B₄Mg (Pnma)
functional: r²SCAN
calculated smallest direct gap: 0.86 eV